Calculated properties

Formula & Space group & Functional & Result \\
\hline
Ir3Ti2Zr3 & P6_3/mcm & r2SCAN & formation energy -0.87 eV/atom \\
Pb3PtBa & I4mm & r2SCAN & crystal density 10.55 g/cm3; cohesive energy of the solid 3.81 eV/atom; density of states at the Fermi energy 0.34 per eV per atom \\
GdBO3 & P-1 & r2SCAN & crystal density 5.90 g/cm3; energy above the lowest-energy combination of other phases 32 meV/atom; cohesive energy of the solid 7.02 eV/atom \\
SnTlBa & P6_3/mmc & r2SCAN & formation energy -0.61 eV/atom \\